Calculated properties

Al₂In₃P₄Sb (space group Imm2) by DFT-r2SCAN => volume 25.2 A^3/atom
NiAu7 (space group Fm-3m) by PET-OMat-S (machine-learned potential) (remark: without LO-TO splitting) => top zone-centre optical mode 159 cm-1